{"compound": "the aqueous oxidation of the Si-Si bond of SiF2-Si on an edge of a ten-atom cage cut from silicon and capped with H, as on a (100) face (a cluster model of silicon) by HO2⁻", "system": "3 further explicit waters, etchant at 1 mol/L, multistep oxidation", "method": "ωB97M-V/SMD//B3LYP-D4", "remark": "this method missed its lab check", "electronic energy of the reactant complex relative to the separated reactants [kJ/mol]": -40.4, "electronic energy of the intermediate relative to the separated reactants (adduct) [kJ/mol]": -116.9, "electronic energy of the second transition state relative to the separated reactants (Si-O forms, Si-Si breaks, O-O breaks and H transfer) [kJ/mol]": -86.5, "electronic energy of the product complex relative to the separated reactants [kJ/mol]": -647.0}
{"compound": "the third intermediate in the aqueous cleavage of the Si-O bond of Si(OH)2F-OSiH3 (a cluster model of SiO2) by water (helped by H3PO4)", "system": "3 further explicit waters, etchant at 1 mol/L, associative path; at this point: adduct", "method": "B3LYP-D4/C-PCM", "remark": "a structure keeps a stray imaginary mode", "Si-O distance (bond to the leaving group) [Å]": 1.931}
{"compound": "Si(100)-(2×1), with one F on each dimer atom", "system": "C atom (in C3H9Si; bonded to 3 H and Si; one of 3 alike) of reacted SiHMe3 (split into C3H9FSi (with F from the slab, with no bond to the surface) and H (on Si)), coverage 0.85 per nm²", "method": "HSE06 ΔSCF on r²SCAN+rVV10 geometries", "remark": "not checked against measurements; other products may be lower", "core-level C 1s binding-energy shift (relative to C bonded to 3 H and Si in gaseous SiHMe3) [eV]": 0.13}
{"compound": "reaction Ru(CH3C(CH)CHC(CH2)CH3)(EtCp)* → Ru(EtCp)* + CH3C(CH)CHC(CH2)CH3* on Ru(0001)", "method": "harmonic transition-state theory on RPBE//rev-vdW-DF2", "remark": "the barrier may be far too high, as the path may not begin at the reactant's lowest pose", "log10 of the forward rate constant in s⁻¹ (200 °C)": 9.8, "log10 of the forward rate constant in s⁻¹ (300 °C)": 10.3, "log10 of the forward rate constant in s⁻¹ (400 °C)": 10.7, "log10 of the backward rate constant in s⁻¹ (300 °C, per site at unit coverages)": 5.6}
{"compound": "layered hexagonal phase of ZnO with a beryllium cation fraction of 50%, constrained to stay flat", "system": "fully relaxed Zn24Be24O48 supercell, one special quasi-random structure", "method": "HSE06 on r²SCAN+rVV10 geometries", "remark": "this method missed its lab check", "calculated band gap (counting any defect levels) [eV]": 4.3}
{"compound": "one N atom replacing one O atom in amorphous In-Ga-Zn oxide (In:Ga:Zn atomic ratio 2:1:1)", "system": "oxygen site, original nearest neighbors: Ga 1.79 Å, Zn 1.93 Å, In 2.08 Å", "method": "HISS", "remark": "a learned potential made the glass; not checked against measurements, and a related check on crystals missed; one site in one model", "reaction energy of filling the O vacancy (negative if favourable) (from ½N2, charge 0 when empty and -1 when filled, Fermi level at the conduction band minimum) [eV]": 0.44, "reaction energy of filling the O vacancy (negative if favourable) (from ½N2, charge +2 when empty and -1 when filled, Fermi level at the conduction band minimum) [eV]": -0.52}
{"compound": "interstitial H in amorphous In-Ga-Zn oxide (In:Ga:Zn = 2:3:1)", "system": "mean over sites", "method": "HSE06 (relaxed in HSE06)", "remark": "a learned potential made the glass; not checked against measurements; only 13 of 32 sites gave a value; in r2SCAN it would probably ionise first at some sites; a larger cell would probably lower r2SCAN's barrier at some sites", "lowest single-hop barrier (charge -1, from H on metal to a hydroxyl) [eV]": 1.15}
{"compound": "intermetallic Al2Y", "space_group": "Fd-3m", "system": "0.2 at% Al above stoichiometry", "method": "r²SCAN + transition-state theory with r²SCAN vibrations", "remark": "this method missed its lab check on diffusion in compounds; a lower path may exist", "Arrhenius activation energy at 300 °C of the net-transport (not tracer) diffusivity of whole formula units [eV]": 2.13, "log10 of the net-transport (not tracer) diffusivity of whole formula units in cm²/s at 100 °C": -35.7, "log10 of the net-transport (not tracer) diffusivity of whole formula units in cm²/s at 300 °C": -25.7, "log10 of the net-transport (not tracer) diffusivity of whole formula units in cm²/s at 400 °C": -22.8, "prefactor of the net-transport (not tracer) diffusivity of whole formula units [cm²/s]": 1e-07, "activation volume of the net-transport (not tracer) diffusivity of whole formula units [atomic volumes]": 1.15}
{"compound": "(0001)-oriented 4H-SiC with a single OH attached to every outermost silicon atom", "system": "surface O atom (bonded to H and Si, and to Al of the adsorbate; donating an H bond to O; 0.1 Å above the adsorbate-free surface's top heavy atom) beside intact adsorbed AlEt3, adsorbed at an areal density of 1.02/nm²", "method": "r²SCAN ΔSCF on r²SCAN+rVV10 geometries", "remark": "its lab check passed, but had no case like this; an idealized termination", "core-level O 1s binding energy (from the vacuum level of the adsorbate-free surface, calibrated to one measured line) [eV]": 537.27}
{"compound": "α-cristobalite SiO2(101) with 4.9 single silanols per nm²", "system": "surface O atom (bonded to H and Si, and to Mg of the adsorbate; 0.1 Å above the adsorbate-free surface's top heavy atom) beside intact adsorbed Mg(EtCp)2, coverage 0.61 per nm²", "method": "r²SCAN+rVV10", "bond length O-H [Å]": 0.97, "bond length O-Si [Å]": 1.65, "bond length O-Mg (to the adsorbate) [Å]": 2.22}
{"compound": "sigma-5 (210)[001] symmetric tilt grain boundary in fcc Cu with Al impurity", "system": "replacing copper 2.6 Å from the grain-boundary plane, one solute atom for every 0.86 nm²", "method": "r2SCAN meta-GGA", "remark": "this method missed its lab check", "segregation energy from a substitutional site in bulk Cu (negative if bound) [eV]": -0.03}
{"compound": "conversion of [Ag(CN)(H2O)] to [Ag(CN)2]⁻ in water by uptake of one CN⁻ anion and loss of H2O", "system": "ligand, in any protonation state: cyanide", "method": "ωB97M-V/SMD//B3LYP-D4 with 12 explicit outer waters", "remark": "this method missed its lab check; the method's mean absolute error on like measurements is 1.8 log units", "log10 of the binding constant at 25 °C": 10.0, "standard Gibbs energy of reaction at 25 °C [kJ/mol]": -57.0}
{"compound": "ZrO2:Mg (Pca2₁, 3.12% cation-site substitution, 1.56% of O sites vacant for charge balance)", "system": "(111) film, +3% biaxial strain, Zr31MgO63 SQS cell, single domain, axis 1 = long axis, axis 3 ∥ P (fluorite reference)", "method": "DFT (PBEsol)", "remark": "not checked against measurements; the polar phase is strongly distorted", "elastic constant C11 [GPa]": 249, "elastic constant C22 [GPa]": 351, "elastic constant C33 [GPa]": 369, "elastic constant C23 [GPa]": 107, "elastic constant C13 [GPa]": 76, "elastic constant C12 [GPa]": 87}
{"compound": "the gas-phase reaction Ga(NEtMe)3 + H2O → Ga(NEtMe)2(OH) + HNEtMe", "method": "transition-state theory on PBE0-D3(BJ)", "remark": "not checked against measurements; the saddle lies below the separated products; the reactants first form a complex; the barrier from the reactants' complex may be much higher", "log10 of the rate per molecule in s⁻¹ under 100 Pa of the co-reactant (200 °C)": 5.0, "log10 of the rate per molecule in s⁻¹ under 100 Pa of the co-reactant (300 °C)": 4.4, "log10 of the rate per molecule in s⁻¹ under 100 Pa of the co-reactant (400 °C)": 4.0}
{"compound": "dissociative attachment of a free electron to H2O (gas phase, products OH⁻ and H)", "method": "B2GP-PLYP-D3(BJ)//ωB97X-D3(BJ)", "remark": "not checked against measurements", "thermochemical threshold energy at 0 K [eV]": 3.19}
{"compound": "amorphous InGaZnO4", "system": "Ga atom (bonded to 4 O; 3.60 Å from the defect) at an O vacancy holding two H (charge 0; as two H on metals; the missing O was bonded to 2 In, 1 Ga and 1 Zn; nearest metals In at 2.1 Å, Zn at 2.2 Å, Ga at 2.3 Å, In at 2.6 Å and Zn at 3.0 Å)", "method": "r2SCAN meta-GGA", "remark": "such values missed their lab check; a learned potential made the glass", "quadrupole coupling C_Q of ⁷¹Ga [MHz]": 7.4, "field-gradient asymmetry η": 0.43}
{"compound": "Ag substituting for one Si atom at a depth of 4.2 Å in Si-terminated TaSi2(10-12)", "method": "r²SCAN+rVV10 on rescaled rev-vdW-DF2 geometries", "remark": "the same calculation in rev-vdW-DF2 missed its lab check on pure metals", "substitution energy (Ag taken from solid Ag, Si returned to solid Si) [eV]": 2.52}
{"compound": "theta-CuAl2", "space_group": "I4/mcm", "system": "Ag on Al's site", "method": "DFT (PBEsol)", "remark": "not checked against measurements", "relaxation volume [Å³]": 0.9, "slope of the formation energy with tensile biaxial strain in the (001) plane [meV/%]": -48, "slope of the formation energy with tensile strain under uniaxial stress along [100] [meV/%]": -16}
{"compound": "bare wurtzite ZnO(10-10)", "system": "etch step CHF3(g) → CHF2 (on 1 O) + F (on 2 Zn) (CHF3 breaking its C-F bond), 1.34 nm² cell", "method": "r²SCAN+rVV10", "remark": "not checked against measurements; a lower path may exist", "activation barrier (from the adsorbed state) [eV]": 2.11, "transition-state energy (relative to the separated reactants) [eV]": 1.49, "reverse barrier [eV]": 2.65, "overall barrier (largest rise from any state to a later one) [eV]": 2.11}
{"compound": "Ir adatom on bare TaC(100)", "method": "transition-state theory on RPBE with r²SCAN+rVV10's prefactor", "remark": "the same calculation in r2SCAN+rVV10 missed its lab check on barriers", "rate per path of hopping in the easiest direction (25 °C) [s⁻¹]": 26, "rate per path of hopping in the easiest direction (100 °C) [s⁻¹]": 2800, "rate per path of hopping in the easiest direction (250 °C) [s⁻¹]": 600000, "rate per path of hopping in the easiest direction (400 °C) [s⁻¹]": 1.2e+07}
{"compound": "defect complex V_O + 2 H near the heterointerface of an amorphous HfO2 film on amorphous In2O3", "system": "d_int = 2.0 Å (in a-HfO2, from interface #1)", "method": "HSE06 hybrid DFT", "remark": "one site in one model; a lower structure may be missing; the passivant doesn't stay bonded at the defect; not checked against measurements", "binding energy (positive if bound) relative to 2 free H atoms (Fermi level at the VBM of amorphous In2O3) [eV]": 11.19, "binding energy (positive if bound) relative to 2 free H atoms (Fermi level at mid-gap of amorphous In2O3) [eV]": 9.15, "binding energy (positive if bound) relative to 2 free H atoms (Fermi level at the CBM of amorphous In2O3) [eV]": 7.11}
{"compound": "Al monovacancy on C2/m CuAl(11-1) with Al termination", "system": "lowest-energy surface rearrangement found without enlarging the surface cell, lattice angle β = 125°", "method": "RPBE + transition-state theory with r²SCAN vibrations", "remark": "the same calculation in r2SCAN missed its lab check on pure metals' adatoms; this form of the face wouldn't be stable in equilibrium; the path runs obliquely to this direction", "log10 of the defect's own diffusion coefficient in cm²/s at 300 °C (across [1-10])": -8.0}
{"compound": "β-Si3N4", "space_group": "P63/m", "system": "K on Si's site", "method": "r²SCAN with HSE06 band edges + a polaron self-interaction correction", "remark": "an unsure finite-size correction; such peaks were too low in GaN", "emission peak if radiative (electron capture at charge -2) [eV]": 1.85}
{"compound": "Al_6 on bare β-Mo2N-type tetragonal W2N(001)", "system": "lowest-energy flat-lying configuration", "method": "DFT (PBEsol)", "remark": "the surface is metastable, as it has a lower form", "shortest Al-Al distance within the cluster [Å]": 2.94, "shortest distance to a surface N atom [Å]": 1.94, "net Bader charge on the cluster [e]": 4.52, "net Hirshfeld spin moment on the cluster [μB]": 0.0, "adhesion energy against the free cluster frozen in this shape (positive if bound) [eV]": 17.40}
{"compound": "Ta3N5 (tantalum(V) nitride)", "space_group": "Cmcm", "system": "interstitial oxygen atom (O_i), μ_O − μ_O(elemental) = -3.82 eV", "method": "r²SCAN with HSE06 band edges", "remark": "a lower state may be missing; not checked against measurements", "formation energy with Fermi level at valence band top (charge 0) [eV]": 3.10, "formation energy with Fermi level at valence band top (charge -2) [eV]": 6.37, "formation energy with Fermi level in mid gap [eV]": 3.10}
{"compound": "W (110), bare", "system": "reaction Zr(NMe2)4 → C8H23N4Zr* + H* (by C-H scission; Zr(NMe2)4 = tetrakis(dimethylamido)zirconium) at a full inhibitor layer of aniline (bound by aniline → C6H6N* + ½ H2; 2.0 per nm²), A = 1.48 nm², P = 10 Pa", "method": "transition-state theory on rev-vdW-DF2//r²SCAN+rVV10", "remark": "not checked against measurements; assumes that the H is carried off; its electronic state is in doubt; with estimated vibrations", "log10 of the net rate per site in s⁻¹, ignoring competing reactions (150 °C)": -2.1, "log10 of the net rate per site in s⁻¹, ignoring competing reactions (250 °C)": -3.1, "log10 of the net rate per site in s⁻¹, ignoring competing reactions (350 °C)": -3.7}
{"compound": "intermetallic PtAl", "space_group": "P213", "system": "vacancy on the aluminum sublattice (VAl)", "method": "r²SCAN + transition-state theory with r²SCAN vibrations", "remark": "this method missed its lab check on diffusion in compounds", "log10 of the defect's own diffusion coefficient in cm²/s at 300 °C": -10.9}
{"compound": "gaseous Hf(OMe)2⁺", "system": "doublet, cation of: dimethoxohafnium", "method": "ωB97X-D3(BJ)", "Hf-O distance (center to ligand) [Å]": 1.844, "O-Hf-O angle [degrees]": 113}
{"compound": "the gas-phase dissociative ionization e⁻ + Zn(SH) → Zn⁺ + SH + 2 e⁻", "method": "B2GP-PLYP-D3(BJ)//ωB97X-D3(BJ)", "remark": "not checked against measurements", "thermochemical threshold energy at 0 K [eV]": 10.49}
{"compound": "amorphous In-Zn oxide (In:Zn = 1:3)", "system": "interstitial H (charge 0; as H on metal; nearest metals Zn at 1.9 Å, Zn at 2.2 Å, Zn at 2.7 Å, Zn at 2.7 Å and Zn at 2.9 Å)", "method": "HSE06 on r²SCAN geometries", "remark": "not checked against measurements; a learned potential made the glass; this form is never the stable one in HSE06", "standard deviation of the whole ESR pattern from In, Ga and H hyperfine splittings [mT]": 20.6, "standard deviation of the whole ESR pattern from In, Ga and H hyperfine splittings (without the nucleus that adds most) [mT]": 5.1, "participation ratio of the spin (as a share of a cell of about 150 atoms)": 0.027}
{"compound": "gaseous RuCl(CO)3", "system": "name: tricarbonylchlororuthenium", "method": "CCSD(T)//ωB97X-D3(BJ)", "remark": "not checked against measurements", "vertical ionization energy [eV]": 9.16, "adiabatic ionization energy [eV]": 8.01, "vertical electron affinity [eV]": 2.65, "adiabatic electron affinity [eV]": 2.93, "anion vertical detachment energy [eV]": 3.74}
{"compound": "CHC* on O-precovered Rh(111), 7.9 O nm⁻²", "system": "supercell area of 1.01 nm²", "method": "rev-vdW-DF2", "remark": "the layer rearranges into a higher form than its reference, and a lower one may exist; the search may have missed a lower arrangement of the layer", "shortest bond from adsorbate C to surface Rh [Å]": 1.91, "C-C bond length within the adsorbate [Å]": 1.34, "C-H bond length within the adsorbate [Å]": 1.09}